Relaxed structures from a DFT study of these cases:
- an N vacancy with added H near the interface of Si3N4 on the polar faces of Al0.25Ga0.75N
- an N vacancy near the interface of Si3N4 on the polar faces of Al0.25Ga0.75N

They can include metastable forms and reference structures, such as a clean host or a free molecule. Learned potentials proposed many of the starting structures, and made any amorphous part.

A periodic cell (Al20Ga55H22N145Si50, charge +2), relaxed in r2SCAN:
292
Lattice="11.4786 0 0 -0.4415 11.4701 0 -0.3003 -0.2072 23.7841" pbc="T T T"
H 7.285 10.31 0.027
N 10.195 1.202 0.48
N 0.041 6.633 0.545
N 9.174 4.41 0.686
N 6.99 1.981 0.794
N 3.832 2.716 0.838
N 0.748 3.524 0.843
N 6.089 5.027 0.773
N 2.124 8.899 0.849
N 10.561 9.681 0.828
N 4.303 11.08 0.78
N 8.303 7.371 0.928
N 5.244 8.043 0.919
N 1.635 0.417 0.956
N 3.099 5.806 0.966
N 7.469 10.421 1.014
Ga 8.742 2.499 1.241
Ga 10.139 7.858 1.333
Al 9.25 10.969 1.317
Ga 6.536 0.276 1.422
Ga 3.36 0.894 1.437
Al 0.403 1.681 1.355
Ga 5.687 3.19 1.399
Ga 10.95 4.874 1.403
Ga 7.834 5.571 1.449
Ga 1.788 7.051 1.377
Al 0.837 10.188 1.416
Ga 2.576 4.095 1.458
Al 4.765 6.27 1.455
Ga 6.986 8.632 1.548
Ga 3.901 9.331 1.497
N 9.228 10.935 3.244
N 0.356 1.755 3.276
N 8.79 2.515 3.26
N 10.963 4.847 3.322
N 10.1 7.842 3.302
N 0.857 10.075 3.334
N 6.528 0.203 3.377
N 3.491 0.952 3.388
N 5.661 3.32 3.364
N 2.574 4.052 3.41
N 7.825 5.547 3.379
N 4.825 6.328 3.384
N 1.73 7.112 3.383
N 3.896 9.319 3.429
N 6.949 8.611 3.463
Ga 1.683 0.445 3.91
Ga 10.097 1.242 3.939
Ga 6.998 2.011 3.922
Al 3.039 5.827 3.914
Ga 10.546 9.646 3.933
Ga 3.901 2.751 3.982
Ga 0.803 3.517 3.962
Ga 9.201 4.285 3.951
Al 6.088 5.054 3.974
Ga -0.037 6.611 3.995
Ga 8.332 7.341 3.975
Al 5.215 8.078 4.015
Al 2.135 8.856 3.995
Ga 7.455 10.433 3.967
Ga 4.344 11.143 4.03
N 1.693 0.458 5.897
N 10.098 1.226 5.901
N 6.99 1.952 5.906
N 3.895 2.746 5.933
N 0.772 3.542 5.926
N 9.249 4.301 5.917
N 6.11 5.038 5.872
N 2.993 5.841 5.851
N 8.333 7.358 5.93
N 5.193 8.127 5.908
N 2.163 8.852 5.905
N 10.534 9.642 5.904
N 7.423 10.448 5.935
N -0.04 6.563 5.964
N 4.37 11.127 5.992
Al 6.548 0.209 6.524
Ga 8.761 2.495 6.505
Ga 5.669 3.248 6.521
Ga 2.568 4.046 6.51
Al 10.984 4.799 6.518
Ga 7.873 5.557 6.49
Ga 4.767 6.311 6.5
Al 1.72 7.096 6.483
Ga 10.101 7.87 6.542
Ga 6.977 8.639 6.494
Al 3.891 9.367 6.516
Ga 0.834 10.146 6.542
Ga 9.212 10.918 6.534
Ga 3.454 0.96 6.554
Ga 0.388 1.735 6.551
N 6.543 0.206 8.441
N 10.995 4.79 8.426
N 1.722 7.097 8.384
N 3.92 9.328 8.416
N 3.429 0.993 8.532
N 0.423 1.695 8.537
N 8.759 2.502 8.46
N 5.634 3.271 8.491
N 2.612 3.998 8.482
N 7.826 5.56 8.462
N 4.82 6.302 8.469
N 10.074 7.903 8.54
N 6.943 8.618 8.479
N 0.847 10.189 8.532
N 9.215 10.917 8.498
Ga 9.208 4.303 9.008
Al 6.092 5.017 9.026
Ga -0.034 6.596 9.01
Ga 8.289 7.348 9.031
Al 5.198 8.073 8.999
Ga 10.094 1.238 9.102
Ga 6.983 1.99 9.084
Al 3.901 2.75 9.091
Ga 0.848 3.509 9.122
Ga 3.014 5.803 9.069
Ga 2.154 8.857 9.105
Ga 7.439 10.418 9.072
Ga 4.316 11.131 9.057
Al 1.727 0.454 9.167
Ga 10.563 9.71 9.177
N 9.191 4.349 10.943
N 6.121 4.983 10.926
N -0.007 6.648 10.946
N 5.226 8.05 10.897
N 3.91 2.762 11.002
N 2.961 5.827 11.026
N 4.287 11.036 11.013
N 1.716 0.466 11.114
N 10.071 1.3 11.054
N 7.052 1.951 11.063
N 0.815 3.497 11.131
N 2.2 8.803 11.083
N 7.464 10.33 11.057
N 10.582 9.795 11.213
Ga 7.072 8.437 11.336
Ga 10.978 4.863 11.523
Ga 7.827 5.596 11.541
Ga 4.77 6.244 11.529
Ga 6.493 0.125 11.598
Al 8.786 2.582 11.566
Ga 5.678 3.2 11.631
Al 3.956 9.257 11.592
Ga 3.516 0.971 11.693
Al 0.356 1.71 11.661
Al 1.705 7.068 11.675
Ga 10.311 7.983 11.657
Ga 2.601 4.046 11.782
Ga 9.131 11.046 11.777
Ga 1.008 10.148 11.886
H 0.22 1.504 13.233
H 3.89 1.16 13.306
N 6.129 -0.017 13.431
N 8.939 2.978 13.363
N 10.8 5.215 13.441
N 8.085 5.809 13.44
N 5.03 6.075 13.427
N 6.987 8.226 13.366
N 1.402 7.164 13.539
N 10.014 7.828 13.489
N 4.067 8.684 13.545
N 2.944 4.281 13.65
H 6.986 9.21 13.629
N 5.57 3.146 13.698
N 9.02 0.033 13.819
N 1.584 9.847 13.816
H 6.538 3.374 13.947
H -0.024 4.532 13.874
Si 9.158 4.586 13.909
Si 8.454 7.389 14.026
H 4.283 9.613 13.951
Si -0.181 6.825 14.134
Si 5.41 7.563 14.058
Si 4.549 4.626 14.207
H 0.435 2.657 14.292
Si 2.378 8.358 14.326
Si 5.512 1.329 14.396
H 9.331 11.031 14.382
Si 6.966 11.296 14.547
Si 8.826 1.782 14.572
N 0.539 3.41 14.986
N 7.23 1.458 15.137
Si 2.166 3.902 15.12
Si 0.889 10.621 15.11
N 1.513 0.823 15.368
N 10.662 10.66 15.525
N 9.195 4.352 15.574
N 3.373 2.737 15.69
N 5.692 7.675 15.735
N 8.464 7.875 15.693
N 4.636 0.446 15.754
N 10.084 1.862 15.765
N 6.601 10.179 15.76
N 4.709 4.837 15.93
N -0.385 6.802 15.864
Si 10.609 3.48 16.024
N 2.809 8.051 15.995
Si -0.115 0.823 16.139
Si 3.009 1.182 16.146
H 9.013 5.119 16.21
N 1.946 5.262 16.237
Si 7.038 8.6 16.319
N 1.279 10.025 16.74
Si 4.538 3.345 16.837
Si 9.811 7.598 16.76
Si 4.366 7.931 16.754
Si 5.254 10.867 16.779
H 6.418 2.067 16.916
Si 3.441 5.395 17.05
Si 0.5 5.754 17.016
Si -0.373 10.212 17.152
N 4.243 9.574 17.378
N 11.063 4.224 17.462
Si 2.5 9.172 17.46
N 5.687 2.358 17.571
H 6.809 6.051 17.688
N 2.582 1.362 17.786
N 10.29 8.929 17.788
N -0.154 0.328 17.855
N 9.39 6.442 17.933
N 4.062 6.702 17.942
N 6.841 0.117 18.016
N 3.487 4.005 18.041
N 7.081 8.77 18.011
H 2.032 0.625 18.201
N 0.6 6.759 18.436
H 8.721 2.151 18.548
Si 7.922 5.996 18.652
Si 7.366 10.37 18.742
Si 2.669 2.738 18.797
Si 10.056 3.891 18.915
Si 5.902 1.282 19.01
N 9.642 2.213 18.975
N 8.353 4.434 19.194
Si 10.563 6.517 19.227
N 2.103 8.855 19.186
Si 10.357 0.693 19.284
N 8.973 10.679 19.355
Si 10.103 9.303 19.502
Si 6.497 8.127 19.587
Si 4.274 6.278 19.68
N 4.973 -0.064 19.805
N 1.297 3.033 19.825
Si 1.601 7.274 19.799
N 10.93 4.984 19.928
N 3.821 2.302 19.967
N 5.421 4.906 20.013
N 2.561 5.865 20.119
N 7.496 6.865 20.103
N 4.886 7.927 20.121
N 6.403 2.48 20.225
N 9.893 7.775 20.167
N 6.637 9.758 20.175
Si 7.111 4.048 20.299
N 2.138 0.326 20.36
N -0.032 9.896 20.445
Si 1.713 10.072 20.437
Si 1.124 4.658 20.475
Si 4.895 3.373 20.614
Si 3.772 0.743 20.653
Si 4.774 9.741 20.663
Si 1.123 1.601 20.913
N 10.983 0.94 20.997
H -0.392 10.709 20.965
Si 8.694 7.377 21.33
N 0.701 7.373 21.412
H 0.159 8.237 21.373
N 3.132 9.883 21.529
Si 7.256 10.1 21.779
N 8.363 0.288 22.015
N 7.346 4.326 22.036
N 0.774 4.834 22.186
N 9.546 6.034 22.218
N 8.204 8.752 22.177
H 7.556 0.837 22.338
N 4.069 0.945 22.331
N 4.506 3.65 22.269
N 5.525 10.15 22.263
Si 9.802 1.26 22.379
N 1.665 2.299 22.399
N 10.106 3.04 22.381
H 5.469 6.145 22.398
Si -0.164 6.246 22.506
Si 8.956 4.408 22.693
Si 5.762 4.754 22.802
Si 4.046 10.831 22.815
Si 3.421 2.416 22.901
Si 0.368 3.354 22.902
H 1.899 8.673 23.611
H 10.209 9.452 23.588
H 7.944 7.32 23.701
H 4.975 7.893 23.682

A periodic cell (Al20Ga55H22N145Si50, charge +2), relaxed in r2SCAN:
292
Lattice="11.4786 0 0 -0.4415 11.4701 0 -0.3003 -0.2072 23.7841" pbc="T T T"
H 7.288 10.309 0.028
N 10.196 1.2 0.48
N 0.042 6.632 0.544
N 9.175 4.408 0.686
N 6.992 1.979 0.795
N 3.833 2.715 0.84
N 0.75 3.523 0.843
N 6.09 5.026 0.774
N 2.128 8.898 0.849
N 10.564 9.68 0.828
N 4.305 11.079 0.783
N 8.306 7.369 0.929
N 5.247 8.042 0.92
N 1.637 0.416 0.957
N 3.102 5.806 0.964
N 7.471 10.42 1.015
Ga 8.744 2.497 1.241
Ga 10.142 7.857 1.333
Al 9.252 10.967 1.317
Ga 6.538 0.274 1.423
Ga 3.362 0.893 1.438
Al 0.405 1.679 1.354
Ga 5.688 3.188 1.399
Ga 10.952 4.873 1.403
Ga 7.836 5.57 1.449
Ga 1.79 7.05 1.376
Al 0.841 10.186 1.416
Ga 2.578 4.095 1.458
Al 4.767 6.269 1.455
Ga 6.989 8.63 1.549
Ga 3.905 9.329 1.499
N 9.232 10.933 3.244
N 0.361 1.754 3.275
N 8.795 2.514 3.259
N 10.968 4.846 3.322
N 10.105 7.84 3.302
N 0.862 10.073 3.333
N 6.533 0.201 3.378
N 3.495 0.952 3.389
N 5.666 3.319 3.364
N 2.579 4.053 3.41
N 7.83 5.545 3.38
N 4.83 6.327 3.384
N 1.735 7.111 3.382
N 3.902 9.317 3.43
N 6.954 8.609 3.463
Ga 1.688 0.444 3.909
Ga 10.102 1.24 3.937
Ga 7.002 2.01 3.921
Ga 9.206 4.283 3.949
Al 3.045 5.826 3.915
Ga 10.551 9.644 3.933
Ga 3.906 2.751 3.982
Ga 0.809 3.516 3.96
Al 6.092 5.053 3.975
Ga -0.031 6.61 3.994
Ga 8.337 7.34 3.975
Al 5.221 8.076 4.017
Al 2.141 8.854 3.995
Ga 7.46 10.43 3.968
Ga 4.348 11.141 4.03
N 1.699 0.456 5.895
N 10.105 1.224 5.898
N 6.995 1.951 5.905
N 3.901 2.747 5.933
N 0.782 3.54 5.925
N 9.258 4.298 5.915
N 6.116 5.039 5.873
N 3.003 5.841 5.853
N 8.341 7.355 5.929
N 5.203 8.127 5.91
N 2.171 8.85 5.905
N 10.54 9.64 5.902
N 7.429 10.444 5.936
N -0.031 6.561 5.964
N 4.375 11.126 5.992
Al 6.553 0.207 6.522
Ga 0.394 1.734 6.548
Ga 8.767 2.491 6.5
Ga 5.675 3.248 6.52
Ga 2.577 4.047 6.511
Al 10.994 4.797 6.513
Ga 7.881 5.554 6.486
Ga 4.776 6.314 6.506
Al 1.73 7.095 6.484
Ga 10.109 7.867 6.541
Ga 6.987 8.635 6.502
Al 3.899 9.365 6.518
Ga 0.841 10.144 6.539
Ga 9.219 10.916 6.532
Ga 3.459 0.961 6.553
N 6.548 0.204 8.438
N 11.011 4.787 8.42
N 1.736 7.095 8.386
N 3.931 9.324 8.418
N 3.432 0.997 8.529
N 0.429 1.695 8.533
N 8.767 2.495 8.456
N 5.641 3.273 8.491
N 2.624 4.004 8.486
N 7.839 5.549 8.457
N 4.834 6.308 8.477
N 10.087 7.899 8.537
N 6.962 8.608 8.489
N 0.854 10.188 8.528
N 9.221 10.915 8.495
Ga 9.227 4.291 8.994
Al 6.101 5.017 9.026
Ga -0.019 6.593 9.003
Ga 8.305 7.341 9.043
Al 5.216 8.079 9.015
Ga 10.102 1.234 9.1
Ga 6.988 1.988 9.077
Al 3.909 2.751 9.093
Ga 0.862 3.506 9.118
Ga 3.031 5.808 9.081
Ga 2.162 8.858 9.104
Ga 7.444 10.412 9.068
Ga 4.317 11.132 9.052
Al 1.731 0.452 9.163
Ga 10.569 9.709 9.172
N 9.214 4.346 10.936
N 6.165 5.005 10.931
N 0.009 6.64 10.941
N 5.217 8.07 10.914
N 3.924 2.772 11.003
N 2.99 5.838 11.043
N 7.463 10.371 11.041
N 4.276 11.042 11
N 1.708 0.462 11.104
N 10.075 1.304 11.052
N 7.053 1.963 11.057
N 0.835 3.496 11.131
N 2.19 8.805 11.082
N 10.569 9.781 11.207
Ga 7.914 5.724 11.365
Ga 10.998 4.857 11.505
Ga 6.958 8.59 11.531
Ga 6.474 0.151 11.587
Al 8.785 2.586 11.555
Ga 5.694 3.218 11.628
Ga 4.805 6.25 11.552
Ga 10.281 7.957 11.617
Al 3.934 9.27 11.601
Ga 3.505 0.975 11.701
Al 0.362 1.709 11.655
Al 1.71 7.07 11.679
Ga 2.62 4.052 11.784
Ga 9.134 11.048 11.777
Ga 0.994 10.143 11.884
H 0.218 1.51 13.229
H 3.807 1.143 13.295
N 6.089 -0.034 13.41
N 8.92 2.952 13.365
N 10.762 5.22 13.426
N 8.072 5.808 13.44
N 6.981 8.265 13.406
N 5.126 6.065 13.458
N 1.383 7.158 13.542
N 9.986 7.802 13.456
N 4.052 8.671 13.546
N 5.567 3.133 13.712
N 2.949 4.312 13.655
H 7.082 5.612 13.663
N 9.02 -0.002 13.799
N 1.572 9.838 13.817
H -0.062 4.535 13.873
Si 9.176 4.54 13.909
H 4.265 9.603 13.945
H 6.541 3.33 13.964
Si 8.414 7.531 14.021
Si 5.469 7.623 14.049
Si -0.202 6.83 14.13
Si 4.549 4.633 14.224
H 0.431 2.662 14.282
Si 2.371 8.35 14.33
Si 5.548 1.308 14.416
H 9.324 10.987 14.363
Si 6.948 11.194 14.487
Si 8.819 1.722 14.558
N 0.524 3.428 14.965
N 7.234 1.392 15.108
Si 2.158 3.913 15.118
Si 0.886 10.617 15.111
N 1.503 0.822 15.366
N 10.658 10.649 15.527
N 9.181 4.348 15.574
N 10.08 1.851 15.748
N 3.353 2.745 15.691
N 5.69 7.666 15.746
N 8.466 7.896 15.705
N 4.633 0.455 15.756
N 6.58 10.182 15.782
N 4.708 4.835 15.943
N -0.399 6.801 15.859
Si 10.6 3.468 16.021
N 2.802 8.048 16
Si -0.122 0.812 16.137
Si 3.002 1.186 16.14
H 9.043 5.14 16.191
N 1.94 5.264 16.24
Si 7.024 8.609 16.318
N 1.279 10.029 16.742
Si 4.524 3.341 16.84
Si 9.805 7.601 16.767
Si 4.364 7.931 16.753
Si 5.255 10.873 16.785
H 6.412 2.066 16.925
Si 0.493 5.755 17.013
Si 3.435 5.396 17.059
Si -0.372 10.209 17.157
N 4.237 9.576 17.378
N 11.053 4.219 17.454
Si 2.499 9.173 17.462
N 5.679 2.359 17.574
H 6.803 6.05 17.689
N 2.58 1.36 17.784
N 10.293 8.926 17.795
N -0.161 0.326 17.854
N 9.385 6.439 17.932
N 4.053 6.704 17.947
N 6.839 0.124 18.028
N 3.477 4.004 18.046
N 7.079 8.771 18.015
H 2.045 0.614 18.204
N 0.594 6.756 18.434
H 8.705 2.147 18.572
Si 7.916 5.995 18.653
Si 7.362 10.369 18.745
Si 2.662 2.733 18.799
Si 10.049 3.888 18.912
Si 5.896 1.281 19.017
N 9.637 2.21 18.972
N 8.347 4.432 19.194
Si 10.558 6.514 19.227
N 2.096 8.854 19.188
Si 10.352 0.691 19.284
N 8.97 10.677 19.359
Si 10.1 9.302 19.508
Si 6.494 8.128 19.587
Si 4.269 6.28 19.683
N 4.968 -0.065 19.81
N 1.29 3.029 19.825
Si 1.596 7.272 19.797
N 10.926 4.98 19.925
N 3.815 2.299 19.97
N 5.416 4.906 20.015
N 2.555 5.863 20.119
N 7.491 6.863 20.104
N 4.883 7.927 20.124
N 6.397 2.481 20.228
N 9.888 7.772 20.168
N 6.633 9.758 20.179
Si 7.105 4.049 20.3
N 2.133 0.324 20.361
Si 1.71 10.069 20.441
Si 1.119 4.655 20.474
N -0.037 9.893 20.453
Si 4.889 3.373 20.615
Si 3.767 0.741 20.656
Si 4.771 9.739 20.665
Si 1.119 1.598 20.915
N 10.979 0.937 20.998
H -0.396 10.707 20.971
Si 8.689 7.374 21.331
N 0.696 7.37 21.41
H 0.156 8.235 21.373
N 3.128 9.881 21.533
Si 7.253 10.097 21.781
N 8.36 0.286 22.018
N 7.344 4.325 22.038
N 0.769 4.832 22.185
N 9.544 6.032 22.219
N 8.201 8.749 22.18
H 7.555 0.834 22.345
N 4.066 0.943 22.334
N 4.502 3.65 22.27
N 5.522 10.148 22.266
Si 9.8 1.258 22.38
N 1.662 2.297 22.399
N 10.104 3.037 22.382
H 5.465 6.143 22.4
Si -0.166 6.244 22.506
Si 8.954 4.406 22.693
Si 5.76 4.753 22.803
Si 4.043 10.829 22.817
Si 3.419 2.414 22.903
Si 0.366 3.352 22.902
H 1.903 8.673 23.611
H 10.213 9.451 23.588
H 7.946 7.319 23.702
H 4.978 7.893 23.683

A periodic cell (Al20Ga55H22N145Si50, charge +1, net moment 1 μB), relaxed in r2SCAN:
292
Lattice="11.4786 0 0 -0.4415 11.4701 0 -0.3003 -0.2072 23.7841" pbc="T T T"
H 7.287 10.303 0.024
N 10.196 1.195 0.477
N 0.04 6.628 0.542
N 9.173 4.404 0.682
N 6.989 1.973 0.786
N 3.829 2.711 0.836
N 0.748 3.519 0.84
N 6.087 5.022 0.771
N 2.125 8.893 0.847
N 10.562 9.675 0.826
N 4.302 11.075 0.78
N 1.634 0.41 0.95
N 8.303 7.365 0.924
N 5.243 8.038 0.914
N 3.099 5.802 0.952
N 7.47 10.415 1.01
Ga 8.741 2.491 1.24
Ga 10.139 7.852 1.334
Al 9.251 10.961 1.319
Ga 6.537 0.268 1.423
Ga 3.358 0.888 1.438
Al 0.404 1.674 1.354
Ga 5.686 3.182 1.396
Ga 10.951 4.869 1.401
Ga 7.833 5.566 1.448
Ga 1.788 7.045 1.379
Al 0.838 10.182 1.418
Ga 2.577 4.093 1.457
Al 4.762 6.266 1.453
Ga 6.986 8.625 1.547
Ga 3.901 9.325 1.499
N 9.23 10.925 3.242
N 0.359 1.748 3.272
N 8.792 2.504 3.251
N 10.966 4.842 3.316
N 10.101 7.834 3.297
N 0.859 10.067 3.333
N 6.53 0.192 3.374
N 3.491 0.945 3.386
N 5.661 3.31 3.356
N 2.576 4.05 3.406
N 7.825 5.537 3.373
N 4.823 6.323 3.377
N 1.732 7.106 3.38
N 3.899 9.311 3.428
N 6.95 8.603 3.457
Ga 1.684 0.437 3.917
Ga 10.1 1.232 3.938
Ga 6.999 2.002 3.922
Ga 9.205 4.275 3.945
Al 3.04 5.823 3.923
Ga 10.547 9.635 3.941
Ga 3.901 2.745 3.983
Ga 0.806 3.511 3.964
Al 6.084 5.046 3.969
Ga -0.036 6.606 3.999
Ga 8.333 7.333 3.976
Al 5.22 8.071 4.02
Al 2.138 8.849 4.001
Ga 7.457 10.421 3.974
Ga 4.345 11.134 4.034
N 1.694 0.448 5.896
N 10.104 1.213 5.894
N 6.991 1.941 5.897
N 3.892 2.739 5.928
N 0.779 3.536 5.923
N 9.26 4.284 5.899
N 6.1 5.028 5.857
N 2.995 5.839 5.855
N 8.335 7.341 5.918
N 5.203 8.121 5.908
N 2.17 8.844 5.908
N 10.536 9.626 5.904
N 7.428 10.433 5.936
N -0.038 6.559 5.961
N 4.371 11.118 5.99
Al 6.551 0.197 6.526
Ga 8.764 2.482 6.498
Ga 5.669 3.238 6.518
Ga 2.573 4.044 6.519
Al 10.989 4.795 6.517
Ga 7.872 5.536 6.474
Ga 4.772 6.31 6.512
Al 1.719 7.09 6.497
Ga 6.992 8.618 6.522
Al 3.9 9.355 6.528
Ga 9.219 10.905 6.542
Ga 3.454 0.952 6.558
Ga 0.39 1.729 6.554
Ga 10.091 7.856 6.564
Ga 0.835 10.134 6.553
N 6.547 0.195 8.433
N 8.763 2.478 8.445
N 11.004 4.79 8.418
N 7.818 5.498 8.409
N 1.721 7.096 8.394
N 3.937 9.315 8.425
N 3.428 0.989 8.527
N 0.429 1.697 8.534
N 5.627 3.253 8.479
N 2.62 4.005 8.487
N 4.827 6.307 8.478
N 10.054 7.889 8.542
N 6.973 8.593 8.494
N 0.85 10.183 8.534
N 9.226 10.909 8.497
Ga 9.218 4.277 8.984
Al 6.085 4.998 9.018
Ga -0.044 6.607 9.034
Al 5.234 8.075 9.038
Ga 10.101 1.229 9.104
Ga 6.984 1.98 9.078
Al 3.898 2.745 9.096
Ga 0.853 3.515 9.124
Ga 3.022 5.814 9.091
Ga 8.275 7.28 9.12
Ga 2.163 8.857 9.117
Ga 7.447 10.402 9.076
Ga 4.319 11.126 9.058
Al 1.728 0.45 9.173
Ga 10.563 9.695 9.202
N 9.211 4.327 10.923
N 6.112 4.966 10.919
N 5.28 8.081 10.931
N 10.081 1.327 11.05
N 3.905 2.77 11.003
N 2.976 5.864 11.049
N -0.046 6.695 10.962
N 7.465 10.421 11.037
N 4.279 11.048 11.003
N 1.72 0.486 11.11
N 7.046 1.97 11.056
N 0.826 3.523 11.13
N 2.21 8.818 11.088
N 10.622 9.847 11.229
Ga 7.878 5.709 11.276
Ga 10.979 4.898 11.493
Ga 4.811 6.265 11.546
Ga 7.102 8.585 11.53
Ga 6.48 0.155 11.586
Al 8.782 2.591 11.553
Ga 5.675 3.212 11.625
Ga 10.086 8.031 11.603
Al 3.968 9.264 11.601
Ga 3.508 0.979 11.697
Al 0.365 1.732 11.651
Al 1.67 7.096 11.677
Ga 2.613 4.073 11.779
Ga 9.153 11.063 11.761
Ga 0.998 10.154 11.883
H 0.224 1.546 13.228
H 3.847 1.157 13.302
N 6.086 -0.037 13.411
N 8.912 2.96 13.365
N 10.761 5.234 13.423
N 8.083 5.826 13.407
N 6.992 8.281 13.424
N 5.132 6.072 13.457
N 10.012 7.839 13.496
H 7.091 5.636 13.621
N 1.397 7.161 13.551
N 4.062 8.674 13.551
N 5.564 3.136 13.712
N 2.953 4.314 13.656
N 9.016 0.012 13.801
N 1.591 9.847 13.826
H -0.06 4.55 13.857
Si 9.172 4.557 13.891
H 4.275 9.61 13.942
H 6.541 3.331 13.954
Si 8.433 7.54 14.017
Si 5.485 7.632 14.041
Si -0.198 6.852 14.123
Si 4.555 4.64 14.217
H 0.428 2.676 14.274
Si 2.382 8.354 14.326
Si 5.534 1.308 14.402
H 9.319 10.996 14.355
Si 6.946 11.197 14.485
Si 8.81 1.729 14.555
N 0.527 3.431 14.968
N 7.224 1.395 15.108
Si 2.159 3.916 15.115
Si 0.89 10.619 15.112
N 1.501 0.826 15.367
N 10.66 10.654 15.53
N 9.179 4.361 15.562
N 10.075 1.859 15.749
N 3.352 2.746 15.694
N 5.691 7.667 15.747
N 8.466 7.887 15.716
N 4.63 0.453 15.758
N 6.582 10.185 15.785
N 4.71 4.835 15.942
N -0.389 6.8 15.865
Si 10.595 3.478 16.01
N 2.804 8.052 16.006
Si -0.126 0.819 16.132
Si 3.001 1.186 16.14
H 9.045 5.156 16.174
N 1.944 5.262 16.247
Si 7.026 8.607 16.312
N 1.282 10.038 16.75
Si 4.526 3.34 16.835
Si 9.81 7.6 16.762
Si 4.367 7.932 16.752
Si 5.255 10.873 16.779
H 6.405 2.056 16.912
Si 0.494 5.756 17.009
Si 3.44 5.396 17.057
Si -0.371 10.214 17.156
N 4.241 9.577 17.385
N 11.048 4.22 17.452
Si 2.502 9.174 17.458
N 5.681 2.357 17.571
H 6.804 6.054 17.688
N 2.582 1.359 17.786
N 10.3 8.928 17.797
N -0.163 0.331 17.854
N 9.389 6.443 17.936
N 4.058 6.703 17.948
N 6.844 0.125 18.029
N 3.484 4.004 18.048
N 7.079 8.771 18.015
H 2.039 0.617 18.201
N 0.596 6.752 18.439
H 8.714 2.145 18.544
Si 7.918 5.998 18.649
Si 7.363 10.368 18.743
Si 2.662 2.735 18.796
Si 10.047 3.889 18.906
Si 5.904 1.281 19.011
N 9.631 2.211 18.977
N 8.345 4.434 19.19
Si 10.559 6.514 19.228
N 2.099 8.852 19.188
Si 10.35 0.692 19.281
N 8.971 10.676 19.36
Si 10.103 9.302 19.505
Si 6.494 8.129 19.583
Si 4.269 6.281 19.68
N 4.971 -0.061 19.81
N 1.286 3.029 19.82
Si 1.598 7.271 19.797
N 10.922 4.978 19.925
N 3.805 2.305 19.979
N 5.416 4.907 20.017
N 2.557 5.862 20.122
N 7.492 6.864 20.103
N 4.885 7.927 20.126
N 6.393 2.483 20.224
N 9.891 7.773 20.17
N 6.633 9.758 20.178
Si 7.103 4.051 20.296
N 2.134 0.322 20.361
Si 1.711 10.067 20.438
Si 1.116 4.654 20.47
N -0.035 9.893 20.454
Si 4.887 3.374 20.613
Si 3.767 0.743 20.654
Si 4.773 9.741 20.662
Si 1.119 1.598 20.91
N 10.979 0.937 20.996
H -0.394 10.708 20.969
Si 8.689 7.375 21.329
N 0.698 7.369 21.413
H 0.157 8.234 21.375
N 3.13 9.88 21.531
Si 7.253 10.097 21.779
N 8.36 0.286 22.016
N 7.343 4.323 22.035
N 0.767 4.829 22.183
N 9.543 6.03 22.217
N 8.2 8.749 22.178
N 4.065 0.942 22.333
N 4.503 3.647 22.27
N 5.523 10.148 22.265
H 7.556 0.83 22.354
Si 9.8 1.256 22.378
N 1.662 2.296 22.395
N 10.103 3.035 22.38
H 5.466 6.141 22.398
Si -0.166 6.243 22.505
Si 8.953 4.404 22.691
Si 5.76 4.75 22.802
Si 4.043 10.827 22.815
Si 3.417 2.412 22.9
Si 0.365 3.35 22.9
H 1.9 8.668 23.61
H 10.211 9.447 23.585
H 7.944 7.314 23.696
H 4.973 7.89 23.677
